Computed values

Formula & Symmetry & System & Method & Remark & Result \\
\hline
hexagonal TiCrP & P$\bar{6}$2m & biaxially strained by +2.4% in the (0001) plane, cell otherwise fixed & HSEsol & - & DOS within ~0.2 eV of E$_{F}$ 0.306 states/eV per atom; elastic strain energy 25.34 meV atom⁻¹; mean in-plane stress (negative in compression) 13.07 GPa \\
CoCl3 & C2/m & - & AK13 & - & median optical excitation energy 4.035 eV \\
triclinic C$_{8}$H$_{8}$OS$_{2}$ & P$\bar{1}$ & - & TASK & doubtful: the cell may not be fully relaxed & conduction-band effective mass 5.21 m_0 \\
tetragonal Ag$_{2}$Li$_{2}$TiS$_{4}$ & I$\bar{4}$2m & - & HSE06 hybrid DFT & - & theoretical band gap 2.75 eV \\